Simulation summary

| compound | symmetry | theory | result |
|---|---|---|---|
| Ba3Si4P6 | P21/m, no. 11 | r²SCAN | rms displacement along one axis at 0 K (Ba) 0.043 Å; rms displacement along one axis at 0 K (Si) 0.049 Å; rms displacement along one axis at 0 K (P) 0.053 Å |
| BaPr2CuO5 | P4/mbm | r²SCAN | rms displacement at 298 K (Ba, c) 0.088 Å; rms displacement at 298 K (Ba, perpendicular to c) 0.093 Å; rms displacement at 298 K (Pr, c) 0.070 Å; rms displacement at 298 K (Pr, perpendicular to c) 0.061 Å; rms displacement at 298 K (Cu, c) 0.058 Å; rms displacement at 298 K (Cu, perpendicular to c) 0.070 Å |